## thermal ALD of Rh on Rh(111) from Rh(CH2CHCH2)3, then N2O, doses: 10 Pa for 2 s then 100 Pa for 10 s, with 5 s purges
a mean-field microkinetic model on rev-vdW-DF2 (worse than guessing on published processes) results
remark: this model missed its lab check; the model has no sink for the precursor's carbon, so any that stays limits growth; the precursor may go on decomposing, so the real window may end far lower; the film may be impure
lower bound of the atomic layer deposition temperature window, scanned over 50–400 °C: 275 °C

## H<sub>2</sub>S/hexagonal La<sub>2</sub>O<sub>3</sub>(0001) (clean), coverage 0.83 × 10¹⁴ cm⁻², molecular state
r2SCAN+rVV10 results
remark: at best metastable, as a reacted form is lower in r2SCAN+rVV10
sum of the net atomic Bader charges over the adsorbate: -0.04 e
adsorption-induced vacuum level shift: 0.31 eV

## neutral Cs atom interacting with a neutral Ir atom in vacuum, lowest-energy electronic solution found, classical scattering integral over the repulsive part of the pair potential, energy as E<sub>CM</sub>
scalar-relativistic MP2 results
remark: not checked against measurements
elastic momentum-transfer cross section Q<sub>m</sub> at 100 eV: 5.67 Å²
elastic momentum-transfer cross section Q<sub>m</sub> at 300 eV: 3.84 Å²

## β-silicon nitride in P6<sub>3</sub>/m, P<sub>Si</sub>-H<sub>i</sub> associate, spin state with total moment 0 μB for defect charge +2 and 1 μB for defect charge +1, metastable form of the defect at charge +2
HSE06 results
remark: a lower electronic state was found; it has rearranged away from the named sites; one charge is never the lowest (negative U); the pair isn't bound at some charges; such values missed their lab check
Franck–Condon relaxation energy in charge state +2 after a vertical transition from charge state +1: 4.44 eV

## bare molybdenum(110), reaction MoOCl4 → MoOCl3* + Cl* at a full inhibitor layer of butylphosphonic acid (bound by BuPO3H2 → PC4H10O3* + ½ H2; 5.9 per nm²), 1.54 nm² supercell, gas pressure 10 Pa
transition-state theory on optB88-vdW//r2SCAN+rVV10 results
remark: not checked against measurements; each molecule is taken to wait as the bound ion; from a constrained structure, not a true saddle; the adsorbed precursor is ionized, so this holds only at about one per cell; with estimated vibrations
log10(k/s⁻¹) from the adsorbed state at 400 °C: -42.3

## amorphous multicomponent oxide with In, Ga and Zn cations in a mole ratio of 3:1:1, O atom (bonded to 4 In; 3.59 Å from the defect) at an O vacancy (charge +2; the missing O was bonded to 2 In and 2 Zn; nearest metals In at 2.2 Å, In at 2.3 Å, Zn at 2.4 Å, Zn at 2.8 Å and Zn at 3.0 Å)
r2SCAN results
remark: not checked against measurements; a learned potential made the glass; without the cell's charged background, about 0.2 eV higher per unit of positive charge; with the core hole its sign may differ
ΔE<sub>B</sub>(O 1s, initial state) with respect to the pristine-film O average: 0.26 eV
initial-state ΔBE(O 1s) vs. the same atom without the defect: -0.01 eV

## interstitial oxygen in amorphous indium gallium zinc oxide (In:Ga:Zn = 2:1:1), E<sub>F</sub> = E<sub>CBM</sub>, μ = ½E(O<sub>2</sub>)
r2SCAN results
remark: a learned potential made the glass; not checked against measurements, and a related check on crystals missed
σ of the defect formation energy E^f over all sampled sites for q = 0: 0.18 eV
σ of the defect formation energy E^f over all sampled sites for q = -2: 0.39 eV

## hafnium nitride (HfN) in Fm-3m, nickel diffusing by the vacancy mechanism, at a N lattice site with a paired N vacancy, rich limits bounded by the pure elements or by spontaneously forming vacancies, no competing compounds included
r2SCAN results
remark: this method missed its lab check; diffusion in real samples may be far faster
Hf-rich activation energy for diffusion via equilibrium vacancies: 3.21 eV
N-rich activation energy for diffusion via equilibrium vacancies: 4.09 eV

## 4H-silicon carbide, B<sub>C</sub> center, 4H phase, carbon k position, net charge -1 on the defect
PBEsol results
distance between B and its 4 nearest Si neighbours: 1.91 Å
stretching force constant between boron and each of its 4 nearest silicon atoms: 13.7 eV/Å²

## appearance of Cl⁺ from gaseous MnCl<sub>3</sub> under electron impact (co-products: MnCl<sub>2</sub> + 2 e⁻)
r2SCAN-D4//ωB97X-D3(BJ) results
remark: not checked against measurements
reaction threshold energy from thermochemistry at 0 K: 15.26 eV

## amorphous indium gallium oxide with an atomic In:Ga ratio of 1:1, O atom (neighbours Ga at 1.91 Å (which has 4 O), In at 2.05 Å (4 O), In at 2.19 Å (5 O); 3.4 Å from the defect) at an O vacancy holding one H (charge 0; as H on metal; the missing O was bonded to 3 In and 1 Ga; nearest metals In at 1.6 Å, Ga at 2.2 Å, In at 2.3 Å, In at 3.3 Å and Ga at 3.6 Å)
HSE06 on r2SCAN geometries results
remark: a learned potential made the glass; this form is never the stable one in HSE06
s-orbital spin population in the atom's PAW sphere: 0.005 electrons
atomic p spin population (PAW sphere): 0.056 electrons

## gaseous ZnMe(OEt), name: ethoxo(methyl)zinc
ωB97M-V without VV10//ωB97X-D3(BJ) results
μ<sub>tot</sub>: 1.48 D

## amorphous HfO<sub>2</sub> on an amorphous Al<sub>2</sub>O<sub>3</sub> substrate, O atom (bonded to 3 Hf at 2.04 to 2.21 Å; 5.0 Å from the defect's centre; 4.3 Å into the amorphous HfO2 from the interface) at an O vacancy (charge +1; spin moment 1 μB; 1.7 Å into the amorphous HfO2 from the interface) in a stack
HSE06 results
remark: one small model of the interface; includes a wider rearrangement of the stack; the carrier is trapped on other atoms nearby
IAO-derived net atomic charge q(O) in the ground state: -0.78 e

## gaseous ZrCp(NH2)3⁺, doublet, cation of: triamido(cyclopentadienyl)zirconium
ωB97X-D3(BJ) results
lowest spin population (Hirshfeld) on an individual amido ligand: 0.02
max. Hirshfeld spin on one NH2 ligand: 0.79

## bare Ru(0001), tetrakis(dimethylamido)hafnium adsorbed on a full inhibitor layer of ethanethiol (bound by EtSH → C2H5S* + ½ H2; 6.3 per nm²), less one molecule per cell,, 1.57 nm² cell, gas at 10 Pa
transition-state theory on r2SCAN+rVV10 results
remark: not checked against measurements; with estimated vibrations
log10 θ<sub>eq</sub> of the intact molecule at 250 °C, neglecting reactions: -9.8

## amorphous In-Ga oxide (In:Ga = 1:2), O atom (bonded to 2 In and 1 Ga; to 2 In and 2 Ga without the defect; 2.25 Å from the defect) at an O vacancy (charge 0; the missing O was bonded to 1 In and 2 Ga; nearest metals Ga at 1.6 Å, Ga at 1.8 Å, In at 2.2 Å, Ga at 3.2 Å and Ga at 3.5 Å)
r2SCAN results
remark: such values missed their lab check; a learned potential made the glass
¹⁷O quadrupole coupling constant (C_Q): -5.02 MHz
quadrupole asymmetry parameter η: 0.28

## gas-phase reaction AlMe2(Me-amd) → AlMe2 + Me-amd, Me-amd: N,N'-dimethylacetamidinato
a collision-limit estimate on ωB97M-V//PBE0-D3(BJ) results
remark: not checked against measurements
log10 of the upper-bound first-order rate constant (s⁻¹) in the high-pressure limit at 200 °C: -36.0
log10 of the upper-bound first-order rate constant (s⁻¹) in the high-pressure limit at 300 °C: -26.3
log10 of the upper-bound first-order rate constant (s⁻¹) in the high-pressure limit at 400 °C: -19.4

## an isolated pair of neutral Cl and Mn atoms, lowest electronic state found, relative to the separate atoms
scalar-relativistic r2SCAN results
remark: not checked against measurements
interaction energy at a separation of 0.5 Å: 850.1 eV
interaction energy at a separation of 0.6 Å: 496.6 eV
interaction energy at a separation of 0.7 Å: 291.6 eV
interaction energy at a separation of 0.8 Å: 167.6 eV
interaction energy at a separation of 0.9 Å: 100.7 eV
interaction energy at a separation of 1 Å: 64.42 eV

## rock-salt TiC in Fm-3m, interstitial O, in the lowest form on its migration path
RPBE results
remark: not checked against measurements
defect relaxation volume: 8.2 Å³

## the gas-phase reaction AlHMe2 + HF → AlHMeF + CH4
PBE0-D3(BJ) results
heat of reaction at 298 K (ΔH, negative if exothermic): -184.3 kJ/mol
molar reaction entropy Δ_rS_m at 298 K and 1 bar: -7 J/(mol K)

## interstitial Ge in amorphous Si<sub>3</sub>N<sub>4</sub>, net charge 0, mean of the cells
PBEsol on r2SCAN geometries results
remark: not checked against measurements; a learned potential made the glass; the guest binds to a flaw of the glass in some cells; a lower path may be missing
activation barrier for moving 10 Å from the ground-state site: 4.02 eV

## gaseous Ge(CH2Ph)Cl3⁻, doublet, anion of: (benzyl)trichlorogermane
ωB97X-D3(BJ) results
ZPVE: 3.336 eV

## 180° domain wall of (100) orientation in Zr<sub>0.75</sub>Hf<sub>0.25</sub>O<sub>2</sub> in its polar orthorhombic Pca2_1 structure, with the tetragonal pattern kept and the polar layers shifted by half a cell, cations ordered with one Hf in each 12-atom cell
PBEsol results
remark: not checked against measurements; the cell's two walls may interact
domain wall energy density: 383.2 mJ/m²
wall-migration barrier for the entire wall advancing one step, each O staying in its own cation tetrahedron: 12.9 mJ/m²

## neutral La atom interacting with a neutral Hg atom in vacuum, state: lowest found, energy reference: free atoms
scalar-relativistic r2SCAN results
remark: not checked against measurements
interaction energy at a separation of 0.9 Å: 572.2 eV
interaction energy at a separation of 1 Å: 358.3 eV
interaction energy at a separation of 1.1 Å: 227.4 eV

## amorphous In2O3, In atom (with a share of the trapped electrons; neighbours O at 2.12, 2.17, 2.23 and 2.30 Å; nearest metal In at 3.02 Å; 2.59 Å from the defect) at interstitial H (charge -1; as a hydroxyl; nearest metals In at 2.6 Å, In at 2.7 Å, In at 2.7 Å, In at 2.8 Å and In at 2.9 Å)
r2SCAN results
remark: a learned potential made the glass; it may ionize in a larger cell; metals trap two of the electrons, and in HSE06 such forms are almost never as stable as charge +1
s-electron gain inside the atomic sphere vs. the same atom with no defect: 0.13

## gas-phase reaction ZnH2 + H2O → ZnH(OH) + H2
transition-state theory on PBE0-D3(BJ) results
remark: not checked against measurements; the barrier from the reactants' complex may be much higher
lg(k′/s⁻¹) at 200 °C and 100 Pa coreactant partial pressure, pseudo-first-order: -2.7
lg(k′/s⁻¹) at 300 °C and 100 Pa coreactant partial pressure, pseudo-first-order: -1.5
lg(k′/s⁻¹) at 400 °C and 100 Pa coreactant partial pressure, pseudo-first-order: -0.6

## freestanding HfO<sub>2</sub> membrane with (101) faces and 8 cation layers, derived from the polar oIII polymorph (Pca2_1), polar axis: c, cell area: 36 Å², adsorbed H<sub>2</sub>O: 1 per face, H⁺ moved from positive to negative face: 1
r2SCAN+rVV10 results
remark: not checked against measurements; sensitive to the arrangement of H; the k-mesh can miss a band edge
ionization potential E<sub>vac</sub> − E<sub>VBM</sub> at the positively polarized surface: 6.32 eV
ionization potential of the negatively polarized surface: 6.58 eV
electron affinity of the positive polar surface: 1.68 eV
EA of the negatively polarized surface: 1.94 eV
calculated band-gap energy (counting any surface states): 4.7 eV

## interstitial Cu in amorphous Ru<sub>50</sub>Ta<sub>50</sub>, initially placed in the largest voids and relaxed, averaged over sites
RPBE on r2SCAN geometries results
remark: not checked against measurements; a learned potential made the glass
insertion energy relative to bulk Cu: 0.41 eV
E<sub>sol</sub> at the saddle point of the easiest hop, referenced to bulk Cu: 1.44 eV

## amorphous Si<sub>44</sub>N<sub>62</sub>H<sub>26</sub> (a model of SiN:H at 20 at.% H concentration), reaction Si-N + HF → Si-F + H-N of one molecule with one Si-N bond, for one representative 1.8 Å Si–N bond, attacked Si coordinated by 4 N, leaving N by 3 Si, at 113° and 140° to the breaking bond
r2SCAN+rVV10 results
remark: barely checked against measurements; the glass is a bond-switching model; probably about 0.2 eV too low, to judge by coupled cluster on molecules; the attacked bond doesn't fully break; a higher saddle may lie on the way
reaction barrier measured from the free molecule and the empty glass: 0.95 eV
E<sub>TS</sub> − E(lowest state of the molecule beside the bond): 1.22 eV

## interstitial hydrogen impurity at the (111) twin plane of NiSi (MnP prototype), 0.88 at/nm² of solute
PBEsol results
remark: not checked against measurements
E<sub>seg</sub> at the most stable site vs. the same site type in bulk NiSi (negative if bound): -0.79 eV

## the aqueous cleavage of the Si-H bond of SiH(SiH3)2-H (a cluster model of silicon) by HF2⁻, 1 further explicit water, etchant at 1 mol/L, associative path
ωB97M-V/SMD//B3LYP-D4 results
remark: this method missed its lab check; with so few waters the separated reactants lie too high, so the etchant seems too reactive
ΔG(separated reactants → reactant complex) at 25 °C: 33.8 kJ/mol
free energy of the Si–F bond-forming transition state TS1 relative to the isolated reactants at 25 °C: 66.0 kJ/mol
Gibbs energy of the addition intermediate at 25 °C measured from the isolated reactants: 60.9 kJ/mol
Gibbs energy of the second transition state relative to the separated reactants (Si-F forms, Si-H breaks and H transfer, 25 °C): 83.5 kJ/mol
relative Gibbs energy of the post-reaction complex (25 °C, separated reactants as zero): -49.2 kJ/mol

## wurtzite AlN with Mg on 8.33% of the cation sites and Si on 8.33% of the cation sites, stress-free, one quasi-random Al40Mg4Si4N48 cell, single domain
r2SCAN results
remark: not checked against measurements
stiffness coefficient C11: 390 GPa
stiffness coefficient C12: 133 GPa
stiffness coefficient C13: 104 GPa
stiffness coefficient C33: 362 GPa
stiffness coefficient C44: 118 GPa